Simulation summary

We ran PET-MAD-S 1.6+D3(BJ) (machine-learned potential) on AlBN2 (#115) (+3.6% shear deformation between [100] and [001]) and found that its lowest Γ-point phonon frequency excluding acoustic modes (imaginary reported as negative) is 447.7 cm⁻¹.

When Sn2Fe (#123) is calculated with DFT (PBE), the lowest Γ-point phonon frequency excluding acoustic modes (imaginary reported as negative) is 70.96 cm⁻¹.

We ran DFT-LDA on Ge2Si (#119) (-1% (001) biaxial strain) and found that its lowest Γ-point phonon frequency excluding acoustic modes (imaginary reported as negative) is 78.89 cm⁻¹.

We ran WC on wurtzite InN (P63mc) (-2.25% biaxial strain in the (10-10) plane) and found that its lowest Γ-point phonon frequency excluding acoustic modes (imaginary reported as negative) is 80.73 cm⁻¹.

When ordered Rb0.5Na0.5F (#166) is calculated with DFT (PBEsol), the lowest Γ-point phonon frequency excluding acoustic modes (imaginary reported as negative) is 104.8 cm⁻¹.

We ran MACE-MPA-0 (machine-learned potential) on PbSc2SrO6 (#123) and found that its lowest Γ-point phonon frequency excluding acoustic modes (imaginary reported as negative) is -113.6 cm⁻¹.

We ran DFT (PBEsol) on AlB3P4 (#215) (+1.5% [111] uniaxial strain) and found that its lowest Γ-point phonon frequency excluding acoustic modes (imaginary reported as negative) is 208.0 cm⁻¹.

We ran SevenNet-l3i5 (machine-learned potential) on Cu2NBr (#115) and found that its lowest Γ-point phonon frequency excluding acoustic modes (imaginary reported as negative) is 62.96 cm⁻¹.

When t-HfO2 (-1% [001] uniaxial strain) is calculated with DFT (PBEsol), the lowest Γ-point phonon frequency excluding acoustic modes (imaginary reported as negative) is 105.7 cm⁻¹.

We ran DFT (PBEsol) on ZrSiC2 (#115) and found that its lowest Γ-point phonon frequency excluding acoustic modes (imaginary reported as negative) is 218.9 cm⁻¹.

When Cu2VSc (#123) is calculated with SevenNet-l3i5 (machine-learned potential), the lowest Γ-point phonon frequency excluding acoustic modes (imaginary reported as negative) is 144.6 cm⁻¹.

When NbScO4 (#115) (at 9 GPa) is calculated with DFT (PBEsol), the lowest Γ-point phonon frequency excluding acoustic modes (imaginary reported as negative) is -121.1 cm⁻¹ and the mean clamped-ion dielectric constant is 6.903.

When CsSnF3 (Pm-3m) is calculated with DFT (PBEsol), the lowest Γ-point phonon frequency excluding acoustic modes (imaginary reported as negative) is -180.1 cm⁻¹.

We ran SevenNet-0 (machine-learned potential) on Al2BiLaO6 (#155) and found that its lowest Γ-point phonon frequency excluding acoustic modes (imaginary reported as negative) is -104.7 cm⁻¹.

We ran vdW-DF on FeSb2 (#58) and found that its lowest Γ-point phonon frequency excluding acoustic modes (imaginary reported as negative) is 81.24 cm⁻¹.

We ran PET-MAD-S 1.6 (machine-learned potential) on WNb4Si5 (#166) and found that its lowest Γ-point phonon frequency excluding acoustic modes (imaginary reported as negative) is 73.93 cm⁻¹.

When YSc4N5 (#166) is calculated with PET-MAD-S 1.6 (machine-learned potential), the lowest Γ-point phonon frequency excluding acoustic modes (imaginary reported as negative) is 117.2 cm⁻¹.

We ran PET-OMat-S (machine-learned potential) on Co3LaBa2O7 (#47) and found that its lowest Γ-point phonon frequency excluding acoustic modes (imaginary reported as negative) is 62.84 cm⁻¹.

We ran PET-MAD-S 1.6 (machine-learned potential) on ScInN2 (C2/m) and found that its lowest Γ-point phonon frequency excluding acoustic modes (imaginary reported as negative) is 120.3 cm⁻¹.

When LaRu3As2 (P6/mmm) is calculated with MACE-MPA-0 (machine-learned potential), the lowest Γ-point phonon frequency excluding acoustic modes (imaginary reported as negative) is 45.11 cm⁻¹.

When CdZn3O4 (Amm2) is calculated with DFT (PBE), the lowest Γ-point phonon frequency excluding acoustic modes (imaginary reported as negative) is 60.34 cm⁻¹.

We ran DFT (PBEsol) on MgRbBO3 (#194) and found that its lowest Γ-point phonon frequency excluding acoustic modes (imaginary reported as negative) is 85.68 cm⁻¹, its mean clamped-ion dielectric constant is 3.056, its static refractive index n(0) averaged over directions is 1.748 and its Δn (n_e − n_o) is -0.060.

We ran PET-MAD-S 1.6 (machine-learned potential) on WCuPb2S6 (#87) and found that its lowest Γ-point phonon frequency excluding acoustic modes (imaginary reported as negative) is -47.84 cm⁻¹.

When IrRu3O8 (#12) is calculated with MACE-MPA-0 (machine-learned potential), the lowest Γ-point phonon frequency excluding acoustic modes (imaginary reported as negative) is 131.9 cm⁻¹.

We ran SevenNet-l3i5 (machine-learned potential) on ordered InAl0.75Ga0.25S3 (#146) and found that its lowest Γ-point phonon frequency excluding acoustic modes (imaginary reported as negative) is 54.72 cm⁻¹.

When ordered Mg0.5Hg0.25Zn0.25O (#99) is calculated with MACE-MPA-0 (machine-learned potential), the lowest Γ-point phonon frequency excluding acoustic modes (imaginary reported as negative) is 48.28 cm⁻¹.

When In3Mg (#123) (initial space group P4/mmm) is calculated with DFT-LDA (remark: doubtful), the lowest Γ-point phonon frequency excluding acoustic modes (imaginary reported as negative) is 36.60 cm⁻¹.

We ran PBE+D4 on beta-InSe (at 1.5 GPa) and found that its lowest Γ-point phonon frequency excluding acoustic modes (imaginary reported as negative) is 19.03 cm⁻¹.

When NiGaO3 (#148) is calculated with PET-OMat-S (machine-learned potential) (remark: not the ground state), the lowest Γ-point phonon frequency excluding acoustic modes (imaginary reported as negative) is 157.1 cm⁻¹.

We ran DFT (PBE) on BaSnF6 (R-3) (remark: doubtful) and found that its lowest Γ-point phonon frequency excluding acoustic modes (imaginary reported as negative) is 34.46 cm⁻¹.

When Al4NPAs2 (#8) is calculated with MACE-MPA-0 (machine-learned potential), the lowest Γ-point phonon frequency excluding acoustic modes (imaginary reported as negative) is 84.03 cm⁻¹.

When HfZr2CrN4 (C2/m) is calculated with PET-OMat-S (machine-learned potential), the lowest Γ-point phonon frequency excluding acoustic modes (imaginary reported as negative) is 86.16 cm⁻¹.